First-principles data

Compound  Space group  System  Method  Remark  Ionization potential [eV]
Cu2CrS4  I-42m  two-dimensional (2D) nanosheet, 3-layer stack  HSE06  -  5.99
PbSnSe2  P4/nmm  (101) surface, 8.0 Å film  rVV10  -  4.46
TlCdInBr6  -  (11-20)-oriented film, ca. 10 Å thick, outermost bromine exchanged for iodine  LDA  -  6.57
LiCrBr4  -  neutral Cr vacancy in a sheet, 36-atom cell  optPBE-vdW  -  6.76
HgIn4P4S  R3m  (11-20) surface, 8.3 Å thick film  HLE17  -  6.69
Cs2IrClBr5  I4mm  (100) surface, 3.7 Å thick film  r2SCAN  -  5.95
ZrPt2S2Se4  Cm  sheet, 1 layer  r²SCAN+D3(BJ)  doubtful  5.91
lead metastannate  C2/m  (100) surface, 12.6 Å thick film  vdW-DF2  -  6.94